ordered Mg0.5Zn0.5Se [P-4m2], Ni on the Zn site, ordered alloy by r²SCAN+rVV10 => r_min(Ni–Se), charge state q = +1 2.37 Å, nickel displacement from the lattice site in the +1 charge state 0.01 Å, r_min(Ni–Se), charge state q = 0 2.41 Å, nickel displacement from the lattice site in the 0 charge state 0.15 Å, r_min(Ni–Se), charge state q = -1 2.40 Å, nickel displacement from the lattice site in the -1 charge state 0.09 Å